DFT results

With r²SCAN, we obtain for Ga3BP4 [Pmm2] a volume of 17.9 Å³ per atom. Calculations on Ti2PdAl3 [R-3m] with HSE yield an energy of formation of -0.66 eV per atom. With HSE, we obtain for orthorhombic CuTi [Pmma, no. 51] (remark: doubtful: it relaxed to a cell whose proportions differ from the given one's by over 8%; without LO-TO splitting) a top optical phonon of 238 cm⁻¹. Calculations on orthorhombic Ta2TiB4 [Immm, no. 71] with HSE yield an energy of formation of -1.02 eV per atom.